DFT results

compound  space group  case  measured  theory  result
GaGe$_{2}$Si$_{4}$As  I$\bar{4}$, #82  -  -  HSE06  theoretical E$_{gap}$ 0.76 eV
D022 TaPd$_{3}$  I4/mmm, #139  (112) surface plane  -  r2SCAN  work function Φ 4.89 eV
Re$_{14}$RuOs  P3m1, #156  -  -  r2SCAN  V/N 14.6 Å³ per atom
CaMnBi$_{2}$  P4/nmm, #129  -  band gap 0 eV (a metal, no gap)  r2SCAN+rVV10  theoretical E$_{gap}$ 0.00 eV